Calculations on a nanosheet of AgAuCl<sub>4</sub> in C2/c, no. 15 (thickness 1 layer) with r2SCAN+D3(BJ) yield an ionization energy of 7.01 eV. With MVS, we obtain for chalcopyrite CdSnAs<sub>2</sub> in I-42d, no. 122 a calculated widest gap in the density of states around E<sub>F</sub> of 1.091 eV and a calculated highest occupied to lowest unoccupied eigenvalue gap of 1.091 eV. Measurements on CdSnAs2 (I-42d) find a band gap of 0.26 eV (chalcopyrite). Calculations on Heusler MgNi<sub>2</sub>In with PET-MAD-S 1.6 (machine-learned potential) yield an average volume per atom of 14.3 A^3/atom. Calculations on the (010) surface of Rb2Na3Br5 in C2/m (8.9 Å film) with HSE12s yield a calculated electronic band gap of 4.66 eV.